copper (Fm3̄m), Re substituting for Cu at the (111) coherent twin boundary; r²SCAN (remark: this method missed its lab check); Δγ per 1% of sites (dilute random solution estimate) 2.2 mJ/m²
Al (Fm-3m), Cr on Al's site at the intrinsic stacking fault on (111); r²SCAN (remark: this method missed its lab check; the reference site may not be converged); Δγ per 1% of sites (dilute random solution estimate) 1.1 mJ/m²
ruthenium metal (Fm3̄m), Ga substituting for Ru at the (111) coherent twin boundary; r²SCAN (remark: this method missed its lab check; the reference site may not be converged); Δγ per 1% of sites (dilute random solution estimate) 9.3 mJ/m²
rhodium metal (Fm3̄m), P substituting for Rh at the (111) coherent twin boundary; r²SCAN (remark: this method missed its lab check; a lower structure may be missing); Δγ per 1% of sites (dilute random solution estimate) -5.9 mJ/m²